Calculated properties

Compound & Symmetry & System & Functional & Remark & Ionisation energy [eV] \\
\hline
ordered GaTe$_{0.5}$Se$_{0.5}$ & No. 160 & isolated sheet, 2 layers & PBEsol+D3 & doubtful & 5.33 \\
hexagonal lanthanum sesquioxide & No. 164 & (11$\bar{2}$0) face, 9.8 Å film & PBEsol & - & 3.91 \\
Si$_{2}$COS & No. 9 & (010) face, 6.2 Å film & PBEsol & - & 6.47 \\
SnSSe & No. 10 & isolated sheet, 5 layers & PBEsol+D3 & - & 5.97 \\
ordered Ge$_{0.5}$Si$_{0.5}$O$_{2}$ & No. 113 & (001) face, 11.1 Å film & LDA & - & 6.62 \\
ordered Mg$_{0.5}$Zn$_{0.5}$Se & No. 156 & (11$\bar{2}$0) face, 6.1 Å film & HSE06@PBE & - & 6.61 \\
Sr$_{2}$TiSnO$_{6}$ & No. 87 & (100) face, 5.6 Å film & PBE & - & 5.40 \\
LaSi$_{2}$NbO$_{8}$ & No. 119 & (100) face, 7.0 Å film & PBE & - & 7.12 \\